Crystal	Space group	System	Functional	Remark	Result
bare Ta(110)	-	C atom (in C2H4; bonded to H and C, and to 3 Ta of the surface) of reacted GaEt3 (split into C2H5Ga (on Ta), C2H5 (on Ta), C2H4 (on Ta) and H (on Ta)), coverage 0.81 per nm²	PBEsol ΔSCF on r2SCAN+rVV10 geometries	not checked against measurements; other products may be lower	core-level C 1s binding-energy shift (relative to C bonded to 2 H, C and Ga in gaseous GaEt3, after adding the adsorbate-free surface's work function) -0.99 eV
hydroxylated alpha-phase Al₂O₃ (0001) with 15.3 × 10¹⁴ bridging OH groups per cm²	-	C atom (in a molecule with no bond to the surface; bonded to H and 2 C; one of 5 alike) of intact adsorbed PhSH, coverage 0.73 per nm²	PBEsol ΔSCF on r2SCAN+rVV10 geometries	not checked against measurements	core-level C 1s binding-energy shift (relative to C bonded to H and 2 C in gaseous PhSH, a mean over 5 such atoms) -0.91 eV
adsorbate-free Al(111)	-	C atom (in C8H13Pt; bonded to 3 H and Pt; one of 2 alike) of the adsorbed product of the step Pt(MeCp)Me3 → Pt(MeCp)Me2* + Me*, coverage 0.91 per nm²	r2SCAN ΔSCF on r2SCAN+rVV10 geometries	not checked against measurements; the product may have lower forms	core-level C 1s binding-energy shift (relative to C bonded to 3 H and Pt in gaseous Pt(MeCp)Me3, after adding the adsorbate-free surface's work function) -1.38 eV; initial-state part of the C 1s shift (relative to C bonded to 3 H and Pt in gaseous Pt(MeCp)Me3, after adding the adsorbate-free surface's work function) 0.45 eV; final-state (screening) part of the C 1s shift (relative to C bonded to 3 H and Pt in gaseous Pt(MeCp)Me3, after adding the adsorbate-free surface's work function) -1.83 eV
clean monoclinic ZrO₂(1̄11) surface	-	C atom (bonded to 3 H and In; C-In 2.19 Å) of intact adsorbed InMe3, coverage 0.75 per nm²	PBEsol ΔSCF on r2SCAN+rVV10 geometries	not checked against measurements	core-level C 1s binding-energy shift (relative to C bonded to 3 H and In in gaseous InMe3) -0.86 eV
adsorbate-free Cu(100)	-	C atom (bonded to H and 2 C, and to Cu of the surface; one of 3 alike) of intact adsorbed pyridine, coverage 0.99 per nm²	PBEsol ΔSCF on r2SCAN+rVV10 geometries	not checked against measurements	core-level C 1s binding-energy shift (relative to C bonded to H and 2 C in gaseous pyridine, a mean over 3 such atoms, after adding the adsorbate-free surface's work function) -1.83 eV
α-cristobalite SiO₂ (101) with a trimethylsiloxy grafting density of 2.4 nm⁻² and a surface OH density of 2.4 nm⁻²	-	C atom (in a molecule with no bond to the surface; bonded to 2 H and 2 C; one of 2 alike) of intact adsorbed butanal, coverage 0.61 per nm²	PBEsol ΔSCF on r2SCAN+rVV10 geometries	not checked against measurements; one of several forms of this termination; at best metastable, as a reacted form is lower	core-level C 1s binding-energy shift (relative to C bonded to 2 H and 2 C in gaseous butanal, a mean over 2 such atoms) -0.94 eV
β-Si₃N₄ (0001) facet functionalized with OH at 6.0/nm² and NH at 6.0/nm²	-	C atom (bonded to 2 H, C and Ga; one of 3 alike) of intact adsorbed GaEt3, coverage 0.67 per nm²	r2SCAN ΔSCF on r2SCAN+rVV10 geometries	not checked against measurements; the surface is metastable, as it has a lower form	core-level C 1s binding-energy shift (relative to C bonded to 2 H, C and Ga in gaseous GaEt3) -0.88 eV; initial-state part of the C 1s shift (relative to C bonded to 2 H, C and Ga in gaseous GaEt3) -0.05 eV; final-state (screening) part of the C 1s shift (relative to C bonded to 2 H, C and Ga in gaseous GaEt3) -0.83 eV
amorphous Ta₂O₅ with a surface OH density of 4.7 nm⁻²	-	C atom (in C6H16HfN2; bonded to 3 H and N; one of 2 alike) of the adsorbed product of the step O-H* + O-Hf(NEtMe)3* → (O)2Hf(NEtMe)2* + HNEtMe (earlier: Hf(NEtMe)4 binds at O-H and loses NEtMe as HNEtMe), coverage 0.79 per nm²	HSE06 ΔSCF on r2SCAN+rVV10 geometries	not checked against measurements; one small patch, and a learned potential made the glass; the surface is metastable, as it has a lower form; the product may have lower forms	core-level C 1s binding-energy shift (relative to C bonded to 3 H and N in gaseous Hf(NEtMe)4, a mean over 4 such atoms) -0.42 eV
bare, unpassivated (001) surface of the C54 polymorph of TiSi₂	-	C atom (bonded to 3 H and N; C-N 1.47 Å; one of 4 alike) of intact adsorbed Sn(NMe2)4, coverage 0.64 per nm²	RPBE ΔSCF on r2SCAN+rVV10 geometries	not checked against measurements; the thin slab distorts; the surface is metastable, as it has a lower form; partly dissociated, with a bond stretched by over 18%; at best metastable, as a reacted form is lower	core-level C 1s binding-energy shift (relative to C bonded to 3 H and N in gaseous Sn(NMe2)4, after adding the adsorbate-free surface's work function) -1.83 eV
am-HfO₂ with a surface F concentration of 6.7 at./nm²	-	C atom (bonded to 3 H and Si; one of 3 alike) of intact adsorbed SiMe3Cl, coverage 0.84 per nm²	HSE06 ΔSCF on r2SCAN+rVV10 geometries	not checked against measurements; one small patch, and a learned potential made the glass; the surface is metastable, as it has a lower form	core-level C 1s binding-energy shift (relative to C bonded to 3 H and Si in gaseous SiMe3Cl) 0.34 eV
adsorbate-free Co(0001)	-	C atom (bonded to 2 H and 2 C; one of 2 alike) of intact adsorbed tricarbonyl(1,3-cyclohexadiene)ruthenium, coverage 1.19 per nm²	RPBE ΔSCF on r2SCAN+rVV10 geometries	not checked against measurements; the hole is probably overscreened in this small cell; a charge-transfer final state, so the main line may lie higher	core-level C 1s binding-energy shift (relative to C bonded to 2 H and 2 C in gaseous Ru(chd)(CO)3, after adding the adsorbate-free surface's work function) -0.91 eV
Si(100)(2×1) with 0.5 ML NH₂ and 0.5 ML H paired on each dimer, with NH₂ confined to one side of the row	-	C atom (in C5H2F6O2; bonded to O and 2 C, and to Si of the surface) of reacted hexafluoroacetylacetone (enol) (inserted into a surface Si-Si bond), coverage 0.85 per nm²	PBEsol ΔSCF on r2SCAN+rVV10 geometries	not checked against measurements; other products may be lower	core-level C 1s binding-energy shift (relative to C bonded to O and 2 C in gaseous Hhfac, 1.23, 1.43 and 1.54 Å from its heavy neighbours) -3.33 eV
gaseous trifluoroacetic acid (CF3COOH)	-	C atom (bonded to 3 F and C), isolated molecule	all-electron r2SCAN ΔSCF on r2SCAN+rVV10 geometries	-	core-level C 1s binding-energy shift (relative to C bonded to 4 H in gaseous CH4) 8.17 eV
wurtzite aluminum nitride	P6₃mc, hexagonal	Ge_Al-C_N complex, charge -2, atom: C with 3 Al at 1.92 to 1.93 Å and 1 Ge at 1.96 Å, part of the defect	PBEsol ΔSCF on r2SCAN geometries	such values missed their lab check	core-level C 1s binding-energy shift (relative to C on N's site at charge -1) 0.27 eV
carbon	Fd3̄m, cubic	Sn_C-Al_C complex, charge +1, atom: C with 3 C at 1.50 to 1.61 Å, 1 Al at 1.80 Å and 1 Sn at 2.37 Å, 1.8 Å from the defect	r2SCAN ΔSCF	such values missed their lab check; one k-point can split like atoms by about 0.3 eV	core-level C 1s binding-energy shift (relative to the perfect crystal) -0.36 eV; initial-state part of the C 1s shift (relative to the perfect crystal) -0.14 eV; final-state (screening) part of the C 1s shift (relative to the perfect crystal) -0.22 eV
clean TiN(100)	-	C atom (in C2H5; bonded to 3 H and C) of the adsorbed product of the step AlEt3 → AlEt2* + Et*, coverage 0.86 per nm²	r2SCAN ΔSCF on r2SCAN+rVV10 geometries	not checked against measurements; the product may have lower forms	core-level C 1s binding-energy shift (relative to C bonded to 3 H and C in gaseous AlEt3, after adding the adsorbate-free surface's work function) -2.59 eV; initial-state part of the C 1s shift (relative to C bonded to 3 H and C in gaseous AlEt3, after adding the adsorbate-free surface's work function) -0.51 eV; final-state (screening) part of the C 1s shift (relative to C bonded to 3 H and C in gaseous AlEt3, after adding the adsorbate-free surface's work function) -2.08 eV
amorphous InGaZnO₄ with a surface OH density of 6.9 nm⁻²	-	C atom (in C3H7AlO; bonded to 3 H and C; one of 2 alike) of the adsorbed product of the step O-H* + O-AlMe(OiPr)* → (O)2Al(OiPr)* + CH4 (earlier: AlMe2(OiPr) monomer binds at O-H and loses Me as CH4), coverage 0.86 per nm²	HSE06 ΔSCF on r2SCAN+rVV10 geometries	not checked against measurements; one small patch, and a learned potential made the glass; the surface is metastable, as it has a lower form; the product may have lower forms	core-level C 1s binding-energy shift (relative to C bonded to 3 H and C in gaseous AlMe2(OiPr)) -0.59 eV
adsorbate-free Ru(0001)	-	C atom (bonded to H and 2 C, and to 3 Ru of the surface; one of 2 alike) of intact adsorbed NiCp2, coverage 0.99 per nm²	PBEsol ΔSCF on r2SCAN+rVV10 geometries	not checked against measurements; partly dissociated, with a bond stretched by over 18%	core-level C 1s binding-energy shift (relative to C bonded to 4 H in gaseous CH4, after adding the adsorbate-free surface's work function) -0.92 eV
4H-silicon carbide	-	P_C-Ga_Si complex, 4H polytype, charge 0, on the C site with 4 Si at 1.89 Å and the Si site with 4 C at 1.89 to 1.90 Å, atom: C with 3 Si at 1.84 to 1.85 Å and 1 Ga at 1.97 Å, 2.0 Å from the defect	PBEsol ΔSCF on r2SCAN geometries	such values missed their lab check	core-level C 1s binding-energy shift (relative to the same site in the perfect crystal) -0.45 eV; core-level C 1s binding-energy shift (relative to the mean over C's sites in the perfect crystal) -0.42 eV
bare Cu2O(111)	-	C atom (bonded to 3 H and N; one of 6 alike) of intact adsorbed HfCp(NMe2)3, coverage 0.81 per nm²	HSE06 ΔSCF on r2SCAN+rVV10 geometries	not checked against measurements; another termination may be more stable; the surface is metastable, as it has a lower form; partly dissociated, with a bond stretched by over 18%	core-level C 1s binding-energy shift (relative to C bonded to 3 H and N in gaseous HfCp(NMe2)3) -0.49 eV
anatase TiO₂(001) hydroxylated to 4.7 terminal OH groups/nm²	-	C atom (bonded to 3 H and Al; one of 3 alike) of intact adsorbed AlMe3, coverage 0.78 per nm²	r2SCAN ΔSCF on r2SCAN+rVV10 geometries	not checked against measurements; the real surface's full reconstruction is left out; at best metastable, as a reacted form is lower	core-level C 1s binding-energy shift (relative to C bonded to 3 H and Al in gaseous AlMe3) -1.41 eV; initial-state part of the C 1s shift (relative to C bonded to 3 H and Al in gaseous AlMe3) -0.22 eV; final-state (screening) part of the C 1s shift (relative to C bonded to 3 H and Al in gaseous AlMe3) -1.19 eV
adsorbate-free Rh(111)	-	C atom (bonded to 3 H and N; one of 6 alike) of intact adsorbed Al(NMe2)3, coverage 1.01 per nm²	r2SCAN ΔSCF on r2SCAN+rVV10 geometries	not checked against measurements	core-level C 1s binding-energy shift (relative to C bonded to 3 H and N in gaseous Al(NMe2)3, after adding the adsorbate-free surface's work function) -0.52 eV; initial-state part of the C 1s shift (relative to C bonded to 3 H and N in gaseous Al(NMe2)3, after adding the adsorbate-free surface's work function) 1.82 eV; final-state (screening) part of the C 1s shift (relative to C bonded to 3 H and N in gaseous Al(NMe2)3, after adding the adsorbate-free surface's work function) -2.34 eV
clean RuAl(110)	-	C atom (bonded to 3 H and C) of intact adsorbed Pt(MeCp)Me3, coverage 1.00 per nm²	r2SCAN ΔSCF on r2SCAN+rVV10 geometries	not checked against measurements; partly dissociated, with a bond stretched by over 18%; at best metastable, as a reacted form is lower	core-level C 1s binding-energy shift (relative to C bonded to 3 H and C in gaseous Pt(MeCp)Me3, after adding the adsorbate-free surface's work function) -1.61 eV; initial-state part of the C 1s shift (relative to C bonded to 3 H and C in gaseous Pt(MeCp)Me3, after adding the adsorbate-free surface's work function) 0.52 eV; final-state (screening) part of the C 1s shift (relative to C bonded to 3 H and C in gaseous Pt(MeCp)Me3, after adding the adsorbate-free surface's work function) -2.13 eV
Si₀.₅Ge₀.₅(100) with every Si–Ge dimer saturated by OH (on Si) and H (on Ge), adjacent dimers in a row oppositely oriented	-	C atom (in C5H2F6O2; bonded to O and 2 C) of reacted hexafluoroacetylacetone (enol) (inserted into a surface Ge-Si bond), coverage 0.82 per nm²	PBEsol ΔSCF on r2SCAN+rVV10 geometries	not checked against measurements; one random arrangement of the alloy; other products may be lower; less sure, as electrons probably drifted into a level that the hole pulls down	core-level C 1s binding-energy shift (relative to C bonded to O and 2 C in gaseous Hhfac, 1.31, 1.36 and 1.52 Å from its heavy neighbours) -3.23 eV
hydroxylated wurtzite ZnO(0001), with 5.6 bridging OH per nm²	-	C atom (in C2H5; bonded to 2 H and C, and to Zn of the surface) of reacted GaEt3 (split into C4H10Ga (on O) and C2H5 (on Zn)), coverage 0.92 per nm²	HSE06 ΔSCF on r2SCAN+rVV10 geometries	not checked against measurements; the slab has an unscreened polarization field; other products may be lower	core-level C 1s binding-energy shift (relative to C bonded to 2 H, C and Ga in gaseous GaEt3) -3.34 eV
adsorbate-free Mo(110)	-	C atom (bonded to 2 H, N and C; one of 4 alike) of intact adsorbed Hf(NEtMe)4, coverage 0.65 per nm²	r2SCAN ΔSCF on r2SCAN+rVV10 geometries	not checked against measurements	core-level C 1s binding-energy shift (relative to C bonded to 2 H, N and C in gaseous Hf(NEtMe)4, after adding the adsorbate-free surface's work function) -0.56 eV; initial-state part of the C 1s shift (relative to C bonded to 2 H, N and C in gaseous Hf(NEtMe)4, after adding the adsorbate-free surface's work function) 1.92 eV; final-state (screening) part of the C 1s shift (relative to C bonded to 2 H, N and C in gaseous Hf(NEtMe)4, after adding the adsorbate-free surface's work function) -2.48 eV
bare NiSi(010), in the setting Pnma, whose b is the shortest axis	-	C atom (bonded to 3 H and C; 3.8 Å above the adsorbate-free surface's top heavy atom; one of 2 alike) of intact adsorbed SiH2(NEt2)2, coverage 0.44 per nm²	PBEsol ΔSCF on r2SCAN+rVV10 geometries	not checked against measurements; the thin slab distorts; the surface is metastable, as it has a lower form	core-level C 1s binding-energy shift (relative to C bonded to 3 H and C in gaseous SiH2(NEt2)2, after adding the adsorbate-free surface's work function) -0.66 eV
SiO₂/4H-SiC (polar faces)	-	C atom (bonded to 1 B at 1.64 Å and 3 Si at 1.90 to 1.91 Å; bonded to the added B; 1.3 Å into the 4H-SiC from the interface at the Si face (0001) of 4H-SiC) at a Si dangling bond (backed by three C) with B in place of the Si (charge 0; 1.2 Å into the 4H-SiC from the interface at the Si face (0001) of 4H-SiC) in a stack	r2SCAN ΔSCF on HSE06 geometries	atoms' shifts narrowly missed their lab check; one small model of the interface	core-level C 1s binding-energy shift (relative to the same atom without the defect) 0.23 eV
bare W(110)	-	C atom (bonded to 3 H and Pt, and to W of the surface) of intact adsorbed Pt(MeCp)Me3, coverage 0.88 per nm²	RPBE ΔSCF on r2SCAN+rVV10 geometries	not checked against measurements; partly dissociated, with a bond stretched by over 18%; at best metastable, as a reacted form is lower	core-level C 1s binding-energy shift (relative to C bonded to 3 H and Pt in gaseous Pt(MeCp)Me3, after adding the adsorbate-free surface's work function) -0.95 eV
Ge(100)-(2×1), with one H on each dimer atom	-	C atom (in C2H6Al; bonded to 3 H and Al; one of 2 alike) of the adsorbed product of the step Ge-H* + AlMe3 → Ge-AlMe2* + CH4, coverage 0.78 per nm²	r2SCAN ΔSCF on r2SCAN+rVV10 geometries	not checked against measurements; the product may have lower forms	core-level C 1s binding-energy shift (relative to C bonded to 3 H and Al in gaseous AlMe3) -0.92 eV; initial-state part of the C 1s shift (relative to C bonded to 3 H and Al in gaseous AlMe3) 0.60 eV; final-state (screening) part of the C 1s shift (relative to C bonded to 3 H and Al in gaseous AlMe3) -1.52 eV
bare, distorted (100) surface of cubic TaN	-	C atom (in C6H18N3Sn; bonded to 3 H and N; one of 6 alike) of reacted Sn(NMe2)4 (split into C6H18N3Sn (on Ta) and C2H6N (on Ta)), coverage 0.65 per nm²	PBEsol ΔSCF on r2SCAN+rVV10 geometries	not checked against measurements; the thin slab distorts; the surface is metastable, as it has a lower form; the slab is probably too thin, so it may be 0.4 eV off; other products may be lower	core-level C 1s binding-energy shift (relative to C bonded to 3 H and N in gaseous Sn(NMe2)4, after adding the adsorbate-free surface's work function) -1.41 eV
pristine (010) facet of β-phase Ga₂O₃	-	C atom (bonded to 3 H and Si; one of 3 alike) of intact adsorbed SiMe3Cl, coverage 0.73 per nm²	PBEsol ΔSCF on r2SCAN+rVV10 geometries	not checked against measurements; the surface is metastable, as it has a lower form; at best metastable, as a reacted form is lower	core-level C 1s binding-energy shift (relative to C bonded to 3 H and Si in gaseous SiMe3Cl) 0.64 eV